Computed values

Pb substituting for In (site 7 of 7) in In7AsSb6 [Cm] (1 in 21) was studied in PBEsol, where its average DOS within approximately ±0.4 eV of the Fermi level equals 0.105 states/eV per atom.
Within rev-vdW-DF2, Hf2TiRh2NiAl3 [Amm2] is found to have an average DOS within approximately ±0.4 eV of the Fermi level of 0.535 states/eV per atom.